Computed values

amorphous InGaZnO₄, In atom (bonded to 5 O; to 6 O without the defect; 2.35 Å from the defect) at an O vacancy (charge 0; the missing O was bonded to 2 In, 1 Ga and 1 Zn; nearest metals In at 2.1 Å, Zn at 2.2 Å, In at 2.3 Å, Ga at 2.4 Å and Zn at 3.3 Å) by HSE06 on r2SCAN geometries (remark: such values missed their lab check, which had only other elements; a learned potential made the glass) → C_Q(¹¹⁵In) 199 MHz